{"formula": "β-trisilicon tetranitride", "case": "antimony-on-nitrogen substitution, charge +2, on the N site with 3 Si at 1.73 Å, atom: N with 3 Si at 1.86 Å and 1 Sb at 2.33 Å, 2.3 Å from the defect", "xc": "r2SCAN", "Bader charge of N (ground state) [e]": -2.15, "change in the Bader charge of N (from the perfect crystal) [e]": 0.16}